Simulation summary

* Cl4NpO2Tl2 (C2/m): r2SCAN+U V_zz(Cl) -6.44 ×10²¹ V/m², electric field gradient asymmetry η at the chlorine nucleus 0.58, Cl quadrupolar coupling constant C_Q (absolute value) 12.7 MHz, highest pure quadrupole resonance frequency of chlorine 6.71 MHz
* Ga3Pt12Sb (P4/mmm): r²SCAN V_zz(Sb) 5.35 ×10²¹ V/m², electric field gradient asymmetry η at the antimony nucleus 0.00, Sb quadrupolar coupling constant C_Q (absolute value) 70.3 MHz, highest pure quadrupole resonance frequency of antimony 21.1 MHz
* Ba3Ir2NbO9 (P63/mmc): r²SCAN V_zz(Nb) 1.87 ×10²¹ V/m², electric field gradient asymmetry η at the niobium nucleus 0.00, Nb quadrupolar coupling constant C_Q (absolute value) 14.5 MHz, highest pure quadrupole resonance frequency of niobium 2.41 MHz
* AlGa6La2 (P-3m1): r²SCAN V_zz(La) 1.27 ×10²¹ V/m², electric field gradient asymmetry η at the lanthanum nucleus 0.00, La quadrupolar coupling constant C_Q (absolute value) 6.35 MHz, highest pure quadrupole resonance frequency of lanthanum 1.36 MHz, V_zz(Ga) 5.82 ×10²¹ V/m², electric field gradient asymmetry η at the gallium nucleus 0.99
* AlBi2Fr2Li (Ibam): r2SCAN+rVV10 V_zz(Fr) -4.64 ×10²¹ V/m², electric field gradient asymmetry η at the francium nucleus 0.55, V_zz(Li) 0.084 ×10²¹ V/m², electric field gradient asymmetry η at the lithium nucleus 0.42, Li quadrupolar coupling constant C_Q (absolute value) 0.081 MHz, highest pure quadrupole resonance frequency of lithium 0.042 MHz
* Sr3LaPt8 (R3m): r²SCAN V_zz(La) 0.43 ×10²¹ V/m², electric field gradient asymmetry η at the lanthanum nucleus 0.00, La quadrupolar coupling constant C_Q (absolute value) 2.12 MHz, highest pure quadrupole resonance frequency of lanthanum 0.454 MHz
* B3H12Pa (Fm-3c): r²SCAN V_zz(B) -0.28 ×10²¹ V/m², electric field gradient asymmetry η at the boron nucleus 0.28, B quadrupolar coupling constant C_Q (absolute value) 0.274 MHz, highest pure quadrupole resonance frequency of boron 0.139 MHz, V_zz(H) 1.71 ×10²¹ V/m², electric field gradient asymmetry η at the hydrogen nucleus 0.22
* Ag2Sb3Se2Te3 (I4/mmm): r2SCAN+rVV10 V_zz(Ag) -1.82 ×10²¹ V/m², electric field gradient asymmetry η at the silver nucleus 0.00, V_zz(Se) 25.0 ×10²¹ V/m², electric field gradient asymmetry η at the selenium nucleus 0.00
* Zr5Al3C (P63/mcm): r²SCAN V_zz(Al) 1.70 ×10²¹ V/m², electric field gradient asymmetry η at the aluminum nucleus 0.57, Al quadrupolar coupling constant C_Q (absolute value) 6.03 MHz, highest pure quadrupole resonance frequency of aluminum 1.71 MHz, V_zz(C) -0.35 ×10²¹ V/m², electric field gradient asymmetry η at the carbon nucleus 0.00
* CaMnRuAs2 (I-4m2): r²SCAN V_zz(Ca) -0.71 ×10²¹ V/m², electric field gradient asymmetry η at the calcium nucleus 0.50, Ca quadrupolar coupling constant C_Q (absolute value) 0.698 MHz, highest pure quadrupole resonance frequency of calcium 0.146 MHz, V_zz(Mn) 3.18 ×10²¹ V/m², electric field gradient asymmetry η at the manganese nucleus 0.58
* Cl3La4NS3 (P63mc): r²SCAN V_zz(N) 1.26 ×10²¹ V/m², electric field gradient asymmetry η at the nitrogen nucleus 0.00, N quadrupolar coupling constant C_Q (absolute value) 0.622 MHz, highest pure quadrupole resonance frequency of nitrogen 0.467 MHz, V_zz(S) 1.23 ×10²¹ V/m², electric field gradient asymmetry η at the sulfur nucleus 0.74
* Br6GaTa (C2/m): r2SCAN+rVV10 V_zz(Ga) 4.20 ×10²¹ V/m², electric field gradient asymmetry η at the gallium nucleus 0.46, Ga quadrupolar coupling constant C_Q (absolute value) 17.4 MHz, highest pure quadrupole resonance frequency of gallium 8.98 MHz, V_zz(Ta) 4.43 ×10²¹ V/m², electric field gradient asymmetry η at the tantalum nucleus 0.29
* Cu2Ga2Hf2NiPd (P-4m2): r²SCAN V_zz(Ga) 1.27 ×10²¹ V/m², electric field gradient asymmetry η at the gallium nucleus 0.28, Ga quadrupolar coupling constant C_Q (absolute value) 5.25 MHz, highest pure quadrupole resonance frequency of gallium 2.66 MHz
* FNa5O16Si4Y4 (I-4): r²SCAN V_zz(Y) -6.08 ×10²¹ V/m², electric field gradient asymmetry η at the yttrium nucleus 0.41, V_zz(Si) 1.22 ×10²¹ V/m², electric field gradient asymmetry η at the silicon nucleus 0.27, V_zz(F) -4.22 ×10²¹ V/m², electric field gradient asymmetry η at the fluorine nucleus 0.00
* AuNdSb (P63/mmc): r²SCAN V_zz(Sb) -11.3 ×10²¹ V/m², electric field gradient asymmetry η at the antimony nucleus 0.00, Sb quadrupolar coupling constant C_Q (absolute value) 148 MHz, highest pure quadrupole resonance frequency of antimony 44.5 MHz
* potassium tetrafluoroargentate(II) (K2AgF4) (Cmce): r²SCAN V_zz(K) 1.02 ×10²¹ V/m², electric field gradient asymmetry η at the potassium nucleus 0.40, K quadrupolar coupling constant C_Q (absolute value) 1.49 MHz, highest pure quadrupole resonance frequency of potassium 0.764 MHz, V_zz(Ag) 5.81 ×10²¹ V/m², electric field gradient asymmetry η at the silver nucleus 0.18